Computed values

Formula	Space group	Case	Functional	Remark	Result
Bi2SiO5	Cmc21	Pb on Bi's site, in the growth that favours it most	r2SCAN with HSE06 band edges	-	defect formation energy at mid-gap 0.25 eV
Sc₁₁Nb₃O₂₄	P1	Nb_{Sc} center, Wyckoff site 1a, (x, y, z) = (0.51, 0.51, 0.5), atomic chemical potentials minimizing the defect formation energy	r2SCAN with HSE06 band edges	further charges may be stable	formation energy in the +2 charge state with the Fermi level at the valence band maximum -7.24 eV
NiAuF₅	C2/c	197Au Mössbauer effect	r2SCAN	-	electric quadrupole splitting at the gold nucleus -2.80 mm/s; EFG tensor eigenvalue Vzz for Au -25.5 ×10²¹ V/m²; η of the EFG at Au 0.46
Ba₄Hf₃S₁₀	I4/mmm	-	HSE06+SOC	-	σc/τ (undoped, 900 K) 6.8e-05 ×10¹⁸ per Ω m s